Calculations on the Gd-Zn-Ga compound Gd2ZnGa3 [Cm] with DFT (r2SCAN) yield a Gd 5d PDOS per atom integrated over occupied states of 2.3, a Gd 5d-band center vs. E_F (occupied states) of -2.39 eV, a Gd 4f PDOS per atom integrated over occupied states of 7.0, a Gd 4f-band center vs. E_F (occupied states) of -5.48 eV, a Zn 3d PDOS per atom integrated over occupied states of 9.9 and a Zn 3d-band center vs. E_F (occupied states) of -7.63 eV. With DFT (r2SCAN), we obtain for the La-Mg-Ir-Pd compound La2Mg4IrPd [Amm2] a La 5d PDOS per atom integrated over occupied states of 2.6, a La 5d-band center vs. E_F (occupied states) of -1.95 eV, a La 4f PDOS per atom integrated over occupied states of 0.2, a La 4f-band center vs. E_F (occupied states) of -1.52 eV, an Ir 5d PDOS per atom integrated over occupied states of 8.5 and an Ir 5d-band center vs. E_F (occupied states) of -2.30 eV. Calculations on BaScO3 [Pm-3m] with DFT (r2SCAN) yield a Ba 5p PDOS per atom integrated over occupied states of 5.9, a Ba 5p-band center vs. E_F (occupied states) of -10.42 eV, a Sc 3d PDOS per atom integrated over occupied states of 1.3, a Sc 3d-band center vs. E_F (occupied states) of -2.12 eV, an O 2p PDOS per atom integrated over occupied states of 5.0 and an O 2p-band center vs. E_F (occupied states) of -1.56 eV. With DFT (r2SCAN), we obtain for Y2Mn2C3 [C2/m] an Y 4d PDOS per atom integrated over occupied states of 2.0, a Mn 3d PDOS per atom integrated over occupied states of 5.7, a Mn 3d-band center vs. E_F (occupied states) of -2.80 eV, a C 2p PDOS per atom integrated over occupied states of 3.3 and a C 2p-band center vs. E_F (occupied states) of -3.67 eV. With DFT (r2SCAN), we obtain for VCrInC [P-3m1] an In 5p PDOS per atom integrated over occupied states of 2.3, an In 5p-band center vs. E_F (occupied states) of -3.52 eV, a C 2p PDOS per atom integrated over occupied states of 3.3 and a C 2p-band center vs. E_F (occupied states) of -4.53 eV. With DFT (r2SCAN), we obtain for the Zr-Pd-Zn-Al compound ZrPdZnAl [F-43m] an Al 3p PDOS per atom integrated over occupied states of 2.7 and an Al 3p-band center vs. E_F (occupied states) of -3.58 eV. Calculations on the Ca-Pd-Ga compound CaPd6Ga4 [P-6m2] with DFT (r2SCAN) yield a Pd 4d PDOS per atom integrated over occupied states of 9.3, a Pd 4d-band center vs. E_F (occupied states) of -3.35 eV, a Ga 4s PDOS per atom integrated over occupied states of 1.2, a Ga 4s-band center vs. E_F (occupied states) of -6.80 eV, a Ga 4p PDOS per atom integrated over occupied states of 2.2 and a Ga 4p-band center vs. E_F (occupied states) of -3.53 eV. Calculations on Ba2AgIn3Al4 [P-4m2] with DFT (r2SCAN) yield a Ba 5p PDOS per atom integrated over occupied states of 5.9, a Ba 5p-band center vs. E_F (occupied states) of -13.66 eV, an Ag 4d PDOS per atom integrated over occupied states of 9.8, an Ag 4d-band center vs. E_F (occupied states) of -4.99 eV, an In 5s PDOS per atom integrated over occupied states of 1.1 and an In 5s-band center vs. E_F (occupied states) of -6.02 eV.